[BEEF-vdW + harmonic transition-state theory on rescaled rev-vdW-DF2 geometries and vibrations] diffusion of B toward the bulk at the Ni/Si-terminated NiSi(111) surface, axes b < a < c, 1.3 B atoms/nm², from its most stable site on the surface to that up to 2.15 Å deep (remark: not checked against measurements): log10 of the rate constant in s⁻¹ (200 °C) = 3.5, log10 of the rate constant in s⁻¹ (300 °C) = 5.1, log10 of the rate constant in s⁻¹ (400 °C) = 6.3
[r2SCAN+rVV10//rev-vdW-DF2] elementary step HCN* → CN* + H* at the Al/Sc-terminated (111) surface of Al3Sc (remark: not checked against measurements; the surface itself rearranges): reaction energy (each species adsorbed separately) = -0.06 eV
[RPBE//r2SCAN+rVV10] bare copper(111), reaction C2F3O2* → CF3* + CO2 at a full inhibitor layer of CF3COOH (bound by CF3COOH → C2O2F3* + ½ H2; 6.1 per nm²), simulation cell cross-section 1.48 nm² (remark: r2SCAN+rVV10 missed its lab check on layers' densities and losses; other bonds change too): activation barrier = 3.37 eV, reaction energy (to the separated products) = 0.04 eV
[scalar-relativistic PBE0] isolated system of one neutral technetium atom and one neutral osmium atom, lowest state found, head-on (180° c.m. scattering), c.m. energies (remark: not checked against measurements): distance of closest approach (at 300 eV) = 0.948 Å, distance of closest approach (at 1000 eV) = 0.721 Å, distance of closest approach (at 3000 eV) = 0.530 Å
[r2SCAN ΔSCF on r2SCAN+rVV10 geometries] hydroxylated α-Al2O3(0001), with 15.3 bridging OH per nm², surface O atom (bonded to H and 2 Al, and to Zr of the adsorbate; level with the adsorbate-free surface's top heavy atom) beside the adsorbed product of the step O-H* + O-Zr(NMe2)3* → (O)2Zr(NMe2)2* + HNMe2 (earlier: Zr(NMe2)4 binds at O-H and loses NMe2 as HNMe2), coverage 0.73 per nm² (remark: its lab check passed, but had no case like this; the product may have lower forms): core-level O 1s binding energy (from the vacuum level of the adsorbate-free surface, calibrated to one measured line) = 536.19 eV, core-level O 1s binding-energy shift (relative to the substrate's own line) = 1.95 eV, initial-state part of the O 1s shift (relative to the substrate's own line) = 1.45 eV, final-state (screening) part of the O 1s shift (relative to the substrate's own line) = 0.50 eV
[r2SCAN + a Boltzmann size-effect model] Ta (tantalum) in Im-3m, No. 229, (001) surface orientation, in-plane transport direction orthogonal to [100], no grain boundaries, purely diffuse surface scattering (remark: not checked against measurements): square-wire resistivity at 295 K (5 nm wide) = 23.1 μΩ cm, square-wire resistivity at 295 K (10 nm wide) = 18.3 μΩ cm, square-wire resistivity at 295 K (20 nm wide) = 16.0 μΩ cm
[rev-vdW-DF2] the reaction CHCCHCO* → CHCCH* + CO* on Rh(111) (remark: this method missed its lab check): activation barrier from the adsorbed reactant = 0.69 eV, energy of the transition state relative to the gas-phase reactant = -3.44 eV
[RPBE//rev-vdW-DF2] BF adsorbed on W(110) (remark: the same calculation in rev-vdW-DF2 missed its lab check): formation energy (against BH3(g), HF(g) and H2(g)) = -2.46 eV
[transition-state theory on HSE06-D3(BJ)//r2SCAN+rVV10 (no better than guessing on published processes)] Cu with native oxide, represented by Cu2O(100) bearing 5.6 bridging OH/nm², compared to a-TiO2 bearing 4.1 OH/nm², initial uptake of TiCl4 with no inhibitor, precursor pressure of 10 Pa (remark: r2SCAN+rVV10 missed its lab check on sticking probabilities; first steps on ideal surfaces, not a film's selectivity; one patch of a glass that a learned potential made; this approach missed its lab check on selectivity; uptake on TiO2 may be too high): log10 of the uptake rate on oxidised Cu over that on TiO2 (150 °C) = 0.0, log10 of the uptake rate on oxidised Cu over that on TiO2 (250 °C) = 0.0, log10 of the uptake rate on oxidised Cu over that on TiO2 (350 °C) = 0.0
[LC-ωPBE-D3(BJ)/SMD//B3LYP-D4] aqueous-phase reaction of Al(OH)2(OAlF(OH)(H2O))(H2O) with HCl to give AlFCl(OH)(H2O) and Al(OH)3(H2O), in pure water, 1 M undissociated molecules, continuum solvation only (remark: checked against only a few measurements): Gibbs energy of reaction at 25 °C = 4.1 kJ/mol
[r2SCAN ΔSCF on r2SCAN+rVV10 geometries] bare tetragonal SrTiO3(001), SrO-ended, surface O atom (bonded to Ti and 4 Sr; level with the surface's top heavy atom; one of 8 alike) (remark: its lab check passed, but had no case like this; the real surface's full reconstruction is left out): core-level O 1s binding energy (from the vacuum level, calibrated to one measured line) = 531.60 eV, core-level O 1s binding-energy shift (relative to the substrate's own line) = 0.15 eV, initial-state part of the O 1s shift (relative to the substrate's own line) = 0.13 eV, final-state (screening) part of the O 1s shift (relative to the substrate's own line) = 0.02 eV
[scalar-relativistic Hartree-Fock] isolated system of one neutral beryllium atom and one neutral aluminum atom, lowest state found, head-on (180° c.m. scattering), c.m. energies (remark: not checked against measurements): distance of closest approach (at 1000 eV) = 0.2301 Å, distance of closest approach (at 3000 eV) = 0.1224 Å
[optB88-vdW//rev-vdW-DF2] CO(ads) on tetragonal MoSi2(112), Si termination, cell cross-section 1.24 nm^2 (remark: not checked against measurements; the surface itself rearranges): mean adsorption energy per adsorbate (negative if bound) (6.5 per nm²) = -0.71 eV, mean adsorption energy per adsorbate (negative if bound) (8.1 per nm²) = -0.71 eV, mean adsorption energy per adsorbate (negative if bound) (9.7 per nm²) = -0.64 eV
[r²SCAN] amorphous InGaZnO4 (cooled at 270 K/ps), O atom (bonded to 1 In and 2 Ga; 2.55 Å from the defect) at an O vacancy holding one H (charge -1; as H on metal; the missing O was bonded to 1 In, 1 Ga and 2 Zn; nearest metals Ga at 1.9 Å, Zn at 2.1 Å, In at 2.3 Å, Ga at 2.4 Å and Zn at 2.5 Å) (remark: such values missed their lab check; a learned potential made the glass; metals trap two of the electrons, and in HSE06 such forms are almost never as stable as charge +1): quadrupole coupling C_Q of ¹⁷O = -5.16 MHz, field-gradient asymmetry η = 0.85
[RPBE-D3//r2SCAN+rVV10] RuCp2 adsorbed on bare GaN(10-10), intact molecule, surface coverage 1.01 nm^-2 (remark: not checked against measurements; partly dissociated, with a bond stretched by over 18%): adsorption energy (negative if bound) = -1.60 eV
[r2SCAN + transition-state theory] H interstitial in amorphous Ga2O3, sample mean (remark: a learned potential made the glass; the activation energy is too high, to judge by measurements): log10 of the defect's diffusivity in cm²/s (charge +1, at 100 °C) = -18.7, log10 of the defect's diffusivity in cm²/s (charge +1, at 200 °C) = -15.1, log10 of the defect's diffusivity in cm²/s (charge +1, at 300 °C) = -12.7, log10 of the defect's diffusivity in cm²/s (charge +1, at 400 °C) = -11.1
[PBEsol (partly with r2SCAN force constants) + T-matrix and Boltzmann transport] monoclinic hafnium oxide in P21/c, No. 14, Hf-site Fe (Fe_Hf), 1 × 10^20 defects per cm^3, each with charge -1 and 5 unpaired electrons, no scattering by free carriers, mean over crystal directions (remark: the same calculation in r2SCAN missed its lab check on dopants that give free carriers; the defect's scattering is probably a little low; leaves out scattering by the defect's spin or reorientation; the host's anharmonic force constants fit less well than usual): lattice thermal conductivity at 300 K (free paths limited by boundaries to 20 nm) = 4.96 W/(m K), lattice thermal conductivity at 300 K (free paths limited by boundaries to 100 nm) = 7.57 W/(m K), lattice thermal conductivity at 300 K (free paths limited by boundaries to 1000 nm) = 10.4 W/(m K)
[r2SCAN ΔSCF] zinc-blende GaAs in F-43m, Hf on Ga's site, charge +1, atom: As with 4 Ga at 2.45 to 2.46 Å, 4.7 Å from the defect (remark: such values missed their lab check; one k-point can split like atoms by about 0.3 eV): core-level As 3d binding-energy shift (relative to the perfect crystal) = 0.22 eV, initial-state part of the As 3d shift (relative to the perfect crystal) = 0.22 eV, final-state (screening) part of the As 3d shift (relative to the perfect crystal) = 0.00 eV
[transition-state theory on PBE0-D3(BJ)] the gas-phase reaction BEt3 + H2S → BEt2(SH) + C2H6 (remark: not checked against measurements; the barrier from the reactants' complex may be much higher): log10 of the rate per molecule in s⁻¹ under 100 Pa of the co-reactant (200 °C) = -5.2, log10 of the rate per molecule in s⁻¹ under 100 Pa of the co-reactant (300 °C) = -3.9, log10 of the rate per molecule in s⁻¹ under 100 Pa of the co-reactant (400 °C) = -2.9
[harmonic transition-state theory on rev-vdW-DF2] elementary step O2_ads → 2 O_ads at the Si-terminated Mo3Si(110) surface (remark: this method missed its lab check on barriers; it probably has a faster way to split): log10 of the forward rate constant in s⁻¹ (200 °C) = 13.0, log10 of the forward rate constant in s⁻¹ (300 °C) = 13.1, log10 of the forward rate constant in s⁻¹ (400 °C) = 13.1, log10 of the reaction probability per collision from the gas (300 °C) = 0.0
[rev-vdW-DF2] TiSi (titanium monosilicide) in Pnma, No. 62, (110) surface, outer planes as cut: Ti/Ti/Si/Si at depths of 0.0/0.5/0.9/1.2 Å, axes: 6.5 × 3.6 × 5.0 Å (remark: not checked against measurements): surface energy (at mid-range chemical potentials) = 2.56 J/m², surface energy (Si-poor limit) = 2.46 J/m², surface energy (Si-rich limit) = 2.65 J/m²
[RPBE] hexagonal niobium diboride: lattice constant a = 3.1237 Å, lattice constant c = 3.342 Å; vs experimental value: a = 3.089, c = 3.303 Å (AlB2 type (C32), ideal composition, X-ray diffraction)
[PBE0-D3(BJ)/SMD//B3LYP-D4] aqueous cleavage of the Si-O bond of Si-OH at a corner of the cube Si8O12, whose other corners bear H (a cluster model of SiO2) by HF2⁻, explicit solvation by 3 further H2O, 1 mol dm⁻³ etchant, by an associative mechanism (remark: this method missed its lab check; the change with temperature is unreliable): log10 of the Eyring rate per bond in s⁻¹ (80 °C, 1 mol/L of etchant) = 1.8
[harmonic transition-state theory on r2SCAN+rVV10//rev-vdW-DF2] the reaction Mo((CH3)3CN)2(N(CH3)2)2* → Mo((CH3)3CN)2(N(CH3)2)* + N(CH3)2* on Mo(110) precovered with 9.1 NH per nm², 1.75 nm² cell (remark: the same calculation in rev-vdW-DF2 missed its lab check on clean surfaces' barriers; it may split as it lands; the layer rearranges into a higher form than its reference, and a lower one may exist; may be too fast, as any rise to the separated fragments isn't counted): log10 of the forward rate constant in s⁻¹ (200 °C) = 1.1, log10 of the forward rate constant in s⁻¹ (300 °C) = 2.0, log10 of the forward rate constant in s⁻¹ (400 °C) = 2.6